compound  symmetry  system  functional  remark  result
Ga8PAs6Sb  Pmm2  -  DFT-PBEsol  -  longest Ga bond length in the first coordination shell 2.590 Å
CuGaAl  Fmmm, orthorhombic  +3% biaxial strain in the (001) plane  DFT-PBEsol  doubtful  longest Ga bond length in the first coordination shell 3.268 Å
CoCuGaSb  Pmc21, orthorhombic  +1% biaxial strain in the (001) plane  DFT-PBEsol  -  longest Ga bond length in the first coordination shell 2.595 Å; strain along the (001) plane normal -1.192 %
ordered Ga0.75Al0.25As  Amm2, orthorhombic  -  DFT-PBE  -  longest Ga bond length in the first coordination shell 2.499 Å
In3GaTe2Se2  C2, monoclinic  +1.5% biaxial strain in the (010) plane  DFT-PBEsol  -  longest Ga bond length in the first coordination shell 2.659 Å; strain along the (010) plane normal -1.077 %
In4Ga2P3Sb3  Cm, monoclinic  +1.6% biaxial strain in the (001) plane  DFT-PBEsol  -  longest Ga bond length in the first coordination shell 2.680 Å; strain along the (001) plane normal -1.378 %
Ga4Al2N3P3  Cm, monoclinic  -4.5% biaxial strain in the (100) plane  DFT-PBEsol  -  longest Ga bond length in the first coordination shell 2.332 Å; strain along the (100) plane normal 4.007 %
Ga3P2As  Cc, monoclinic  -3% biaxial strain in the (001) plane  DFT-PBEsol  -  longest Ga bond length in the first coordination shell 2.422 Å; strain along the (001) plane normal 1.452 %
In2Ga2SeTe3  Pmm2, orthorhombic  at 3 GPa  DFT-PBEsol  -  longest Ga bond length in the first coordination shell 2.938 Å; (V − V0)/V0 -4.872 %
GaAlB2N4  Amm2  +2% uniaxial strain along [100]  DFT-PBEsol  -  longest Ga bond length in the first coordination shell 1.896 Å; average transverse strain -0.334 %
YGaAl4N6  Cm  +4.5% biaxial strain in the (100) plane  DFT-PBEsol  -  longest Ga bond length in the first coordination shell 2.068 Å; strain along the (100) plane normal -6.644 %
PtRu2GaAl2  Cmmm, orthorhombic  at 7.5 GPa  DFT-PBE  -  longest Ga bond length in the first coordination shell 2.599 Å; (V − V0)/V0 -3.383 %
CsGaS2-mC16  -  -1.2% biaxial strain in the (001) plane  DFT-PBE  -  longest Ga bond length in the first coordination shell 2.325 Å; strain along the (001) plane normal 0.662 %